Formula, Symmetry, Theory, Remark, Result, experiment
fluorine on the Si(111) surface strained by +1.2%, -, DFT-PBEsol, counted from the hydrogen-terminated face, surface stress increment -0.354 N/m, -
Mg₈B₅N₁₀I, Imma, hybrid DFT (HSE06), -, computed lowest direct bandgap 3.96 eV, -
Ir₂Si, Pnma, DFT (r2SCAN), -, mass per unit volume 16.98 g/cm3; energy relative to competing phases 75 meV per atom; cohesive energy E_c 6.80 eV atom⁻¹; density of states at the Fermi level 0.45 per eV per atom, density 17.066 g/cm³ (X-ray)
Au₂Hf, I4/mmm, r²SCAN+rVV10, -, net magnetic moment μ 0.06 μ_B/atom, -
Zn₂BO₄H, P2₁, r²SCAN+rVV10, -, mass per unit volume 3.83 g/cm3; energy relative to competing phases 29 meV per atom; cohesive energy E_c 4.78 eV atom⁻¹, -
monazite PrPO₄, -, hybrid DFT (HSE06), 4f levels left out, computed E_g 7.44 eV, -
MoSe₂ grown at 1100 °C (anion share 0.1) with As at a doping level of 10^18 cm⁻³, -, VASP (PBEsol with hybrid band edges), "in holes, at the solubility limit", base-10 logarithm of the doping limit per cm³ 17.88, -
"HfO2: polar orthorhombic HfO2 with 1 N, 1 Zr and 1 H added, and 1 Hf and 1 O removed, structure d3ce54", -, our DFT code (PBEsol), -, E − E_initial 0.00 eV, -